Calculated properties

* InGaSe2 in Pmma, Tl substituting for In, 1 in 8: r2SCAN+D3(BJ) substitution energy 0.80 eV
* TaVGe in P-62m, Ti-for-vanadium substitution, substitution level 1/9: DFT (r2SCAN) substitution energy -0.10 eV
* SrAu2ZnGa in I-4m2, Cd substituting for Ga, 1 in 5: r2SCAN+SOC substitution energy 0.34 eV
* H4CuBO4Cl in P4/n, Al substituting for B, 1 in 4: WC (remark: doubtful: it includes the strain energy of another functional's geometry) substitution energy -0.75 eV
* zinc-blende magnesium selenide in F-43m, W-for-Mg substitution, substitution level 1/27: r2SCAN+D3(BJ) (remark: doubtful: it includes the strain energy of another functional's geometry) substitution energy 6.40 eV
* SrVNiAs2 in I-4m2, Zn-for-Ni substitution, substitution level 1/5: DFT (r2SCAN) substitution energy 0.44 eV
* CrAl3 in I4/mmm, W-for-Cr substitution, substitution level 1/8: vdW-DF (remark: doubtful: it includes the strain energy of another functional's geometry) substitution energy 0.20 eV
* Cd2HgSe3 in R3, Zn-for-Cd substitution (site 2 of 2), substitution level 1/8: r2SCAN+D4 substitution energy -0.12 eV
* CaSc2Pt3 in P4/mmm, Ni-for-Pt substitution (14-fold site), substitution level 1/12: hybrid DFT (HSE06) substitution energy 1.76 eV
* Ti3TaC2As2 in P3m1, N-for-C substitution (next to 6 Ti), substitution level 1/8: DFT-LDA (remark: doubtful: it includes the strain energy of another functional's geometry) substitution energy -2.46 eV
* PtPd9Ag2 in P4/mmm, Zn-for-Ag substitution, substitution level 1/4: DFT (PBEsol) substitution energy -1.29 eV
* Ca4PBr5 in C2/m, Sb-for-P substitution, substitution level 1/4: r2SCAN+D3(BJ) substitution energy 1.01 eV
* MgCu2GeTe4 in I-42m, Ag-for-Cu substitution, substitution level 1/10: DFT (PBEsol) substitution energy 0.08 eV
* Cs3RbS2 in P-4m2, O substituting for S, 1 in 16: DFT (PBEsol) substitution energy 0.55 eV
* Ca2MnSbO6 in P21/m, Pt-for-Mn substitution, substitution level 1/4: DFT (PBEsol) (remark: not the ground state) substitution energy 3.86 eV
* ordered In0.875Al0.125As in I-4m2, Sn-for-In substitution (site 2 of 2), substitution level 1/14: PET-OMAD-S+D3(BJ) (machine-learned potential) substitution energy 0.23 eV